Calculated properties

Crystal; Space group; System; Functional; Remark; Result
α-TeO₂; P4₁2₁2; Ge-for-Te substitution (Ge_Te), using elemental reference phases for the atomic chemical potentials; r²SCAN with HSE06 band edges; not checked against measurements; "defect formation energy with EF halfway between the VBM and CBM -0.66 eV; favoured charge state with the Fermi energy at the middle of the band gap 0.00 e"
interstitial N at the coincidence interface of B20 CoSi(001) with Ti(0001); -; most stable site, one solute atom per 1.15 nm², matched at 6:15 surface cells, rotated by 0°, Ti strained by 3.4% and -0.5%; r²SCAN; "an idealized interface, with no sites tried inside the Ti; the partner has distorted; the host has moments that may be an artifact; the interface was relaxed in a higher electronic state"; "shortest N–Ti interatomic distance involving the solute 1.95 Å; shortest N–Co interatomic distance involving the solute 2.02 Å; N solute Voronoi volume 9.1 Å³"
dissociation of adsorbed SiCl into adsorbed Cl and Si on the Si-terminated IrSi(011) surface (lattice parameters b < a < c); -; -; rev-vdW-DF2; not checked against measurements; reaction energy with each species adsorbed separately -0.21 eV
α-Al2O3; R-3c; Hf on Al's site, charge +1, no free-carrier scattering, averaged over directions; PBEsol (partly with r²SCAN force constants) + T-matrix and Boltzmann transport; "the same calculation in r2SCAN missed its lab check on dopants that give free carriers; the defect's scattering is probably a little low; may not be converged in the phonon mesh"; "defect concentration nd that lowers κL by 10% at 300 K 1.4e+19 cm^-3; defect concentration nd that lowers κL by 50% at 300 K 2.8e+20 cm^-3"
HfO₂; P2₁/c; laterally constrained uniaxial deformation normal to (010), baddeleyite structure, a < b < c, monoclinic angle β = 100°; RPBE; -; "true stress at 1.2% elongation 4.15 GPa; true stress at 3% elongation 9.60 GPa; true stress at 4.5% elongation 13.2 GPa; true stress at 6% elongation 15.0 GPa; true stress at 6.6% elongation 15.0 GPa; true stress at 7.5% elongation 14.7 GPa"
CHOH* → CH* + OH* on Ru(0001); -; -; RPBE//rev-vdW-DF2; not checked against measurements; reaction energy with each species adsorbed separately -1.09 eV
Al_Zn with added H near the a-Al₂O₃/a-InGaZn₄O₇ interface; -; depth in a-InGaZn₄O₇ = 0.1 Å, relative to interface 1; HSE; "one site in one model; the passivant doesn't stay bonded at the defect; its depth differs with its charge"; total spin moment in charge state +2 0.00 μB
reaction in water in which the HO₂⁻ anion oxidizes the Si–H bond of Si(OH)F₂-H; -; 1 M etchant, +3 explicit H2O, multi-step oxidation; PBE0-D3(BJ)/SMD//B3LYP-D4; this method missed its lab check; "overall free-energy barrier ΔG‡ (25 °C, largest climb from the reactants or any earlier minimum, even an off-pathway one) 68.5 kJ mol⁻¹; lg(k/s⁻¹) per bond from Eyring theory at 25 °C and c(etchant) = 1 mol/L 0.8"